{"formula": "HCOOH adsorbed on Ru(10-15) precovered with 2,3-dimethylbutadiene at 1.2 molecules per nm²", "case": "1.69 nm² cell, dmbd: 2,3-dimethylbutadiene", "xc": "rev-vdW-DF2", "remark": "this method missed its lab check on clean surfaces; an adsorbed state may be short-lived; the clean surface's cell may differ in width", "shift in adsorption energy vs. the clean surface (positive if weaker) [eV]": -0.02}
{"formula": "H2O adsorbed on Mo(110) precovered with 1.1 PhMe per nm²", "case": "1.75 nm² cell", "xc": "rev-vdW-DF2", "remark": "this method missed its lab check on clean surfaces; the clean surface's cell may differ in width", "shift in adsorption energy vs. the clean surface (positive if weaker) [eV]": 0.05}